Computed values

ordered Cd0.25Zn0.75O [Cm] was studied in SevenNet-0 (machine-learned potential), where its shear modulus (Hill average) equals 31.93 GPa, its Young's modulus (Hill average) equals 88.08 GPa, its Poisson's ratio (Hill average) equals 0.379, its longitudinal speed of sound in a polycrystal equals 5.349 km/s, its transverse speed of sound in a polycrystal equals 2.359 km/s and its elastic Debye temperature equals 333.1 K. Within PET-OMat-S (machine-learned potential), SnCdNa2Se4 [C2/m] is found to have a shear modulus (Hill average) of 18.76 GPa and a Young's modulus (Hill average) of 47.75 GPa. Rh3Ru7 [P3m1] was studied in MACE-MPA-0 (machine-learned potential), where its shear modulus (Hill average) equals 183.9 GPa, its Young's modulus (Hill average) equals 464.6 GPa, its elastic constant C11 equals 628.7 GPa, its elastic constant C12 equals 204.2 GPa, its elastic constant C13 equals 183.6 GPa and its elastic constant C33 equals 554.7 GPa. Within DFT-PBE, AlIn6BN2P6 [Imm2] (remark: doubtful) is found to have a shear modulus (Hill average) of 40.37 GPa, a Young's modulus (Hill average) of 103.5 GPa, a Poisson's ratio (Hill average) of 0.282, a Vickers hardness (empirical estimate) of 6.095 GPa, a longitudinal speed of sound in a polycrystal of 5.329 km/s and a transverse speed of sound in a polycrystal of 2.937 km/s.